DFT results

r2SCAN+rVV10 and r2SCAN run on PO2F (space group P212121) (remark: signs depend on the cell's orientation) finished: piezoelectric stress coefficient e14 = 0.00 C/m², piezoelectric stress coefficient e25 = 0.15 C/m², piezoelectric stress coefficient e36 = 0.03 C/m²
r2SCAN+rVV10 and r2SCAN run on MgCdSe2 (space group Cm) (remark: signs depend on the cell's orientation) finished: piezoelectric stress coefficient e11 = -0.24 C/m², piezoelectric stress coefficient e12 = 0.11 C/m², piezoelectric stress coefficient e13 = 0.14 C/m², piezoelectric stress coefficient e15 = -0.10 C/m², piezoelectric stress coefficient e24 = 0.20 C/m², piezoelectric stress coefficient e26 = 0.10 C/m²
r2SCAN+rVV10 and r2SCAN run on TeOF2 (space group P21) (remark: signs depend on the cell's orientation) finished: piezoelectric stress coefficient e14 = -0.20 C/m², piezoelectric stress coefficient e16 = 0.20 C/m², piezoelectric stress coefficient e21 = 0.15 C/m², piezoelectric stress coefficient e22 = -0.58 C/m², piezoelectric stress coefficient e23 = 0.00 C/m², piezoelectric stress coefficient e25 = -0.47 C/m²
r2SCAN+rVV10 and r2SCAN run on Ag2ZnSnTe4 (space group I-4) (remark: signs depend on the cell's orientation) finished: piezoelectric stress coefficient e14 = -0.10 C/m², piezoelectric stress coefficient e15 = 0.00 C/m², piezoelectric stress coefficient e31 = -0.01 C/m², piezoelectric stress coefficient e36 = -0.03 C/m²
r2SCAN+rVV10 and r2SCAN run on YInSeS (space group P-6m2) (remark: signs depend on the cell's orientation) finished: piezoelectric stress coefficient e22 = -0.15 C/m²
r2SCAN+rVV10 and r2SCAN run on InS (space group R3m) (remark: signs depend on the cell's orientation) finished: piezoelectric stress coefficient e15 = 0.04 C/m², piezoelectric stress coefficient e22 = 0.00 C/m², piezoelectric stress coefficient e31 = 0.03 C/m², piezoelectric stress coefficient e33 = -0.02 C/m²
r2SCAN run on MgNb4O10 (space group P1) (remark: signs depend on the cell's orientation) finished: piezoelectric stress coefficient e11 = -0.40 C/m², piezoelectric stress coefficient e12 = -0.09 C/m², piezoelectric stress coefficient e13 = 0.10 C/m², piezoelectric stress coefficient e14 = -0.35 C/m², piezoelectric stress coefficient e15 = 0.24 C/m², piezoelectric stress coefficient e16 = -0.53 C/m²
r2SCAN run on Zr7O11N2 (space group P1) (remark: signs depend on the cell's orientation) finished: piezoelectric stress coefficient e21 = -0.44 C/m², piezoelectric stress coefficient e22 = 0.06 C/m², piezoelectric stress coefficient e23 = -0.30 C/m², piezoelectric stress coefficient e24 = 0.19 C/m², piezoelectric stress coefficient e25 = -0.23 C/m², piezoelectric stress coefficient e26 = -0.44 C/m²
r2SCAN run on Tl3Ga9O2S13 (space group P-6) (remark: signs depend on the cell's orientation) finished: piezoelectric stress coefficient e11 = -0.66 C/m², piezoelectric stress coefficient e22 = -0.17 C/m²
r2SCAN+rVV10 and r2SCAN run on MgCdTe2 (space group Amm2) (remark: signs depend on the cell's orientation) finished: piezoelectric stress coefficient e15 = 0.04 C/m², piezoelectric stress coefficient e24 = -0.05 C/m², piezoelectric stress coefficient e31 = 0.04 C/m², piezoelectric stress coefficient e32 = -0.03 C/m², piezoelectric stress coefficient e33 = 0.00 C/m²
r2SCAN run on CaLaGa3OS6 (space group P21) (remark: signs depend on the cell's orientation) finished: piezoelectric stress coefficient e34 = -0.05 C/m², piezoelectric stress coefficient e36 = 0.12 C/m²
r2SCAN+rVV10 and r2SCAN run on K3MoO(SH)S3 (space group Pmn21) (remark: signs depend on the cell's orientation) finished: piezoelectric stress coefficient e15 = 0.08 C/m², piezoelectric stress coefficient e24 = 0.00 C/m², piezoelectric stress coefficient e31 = 0.11 C/m², piezoelectric stress coefficient e32 = 0.08 C/m², piezoelectric stress coefficient e33 = 0.01 C/m²